Computed values

When an O atom (bonded to 1 In and 2 Ga; 2.40 Å from the defect) at interstitial H (charge -1; as a hydroxyl; nearest metals Ga at 2.5 Å, Ga at 2.5 Å, Ga at 2.8 Å, Ga at 2.9 Å and In at 3.0 Å) in amorphous InGaZnO4 is calculated with r²SCAN (remark: such values missed their lab check; a learned potential made the glass; metals trap two of the electrons, and in HSE06 such forms are almost never as stable as charge +1; includes a lasting rearrangement of the glass), the NQCC C_Q for ¹⁷O is 6.07 MHz and the η_Q is 0.53.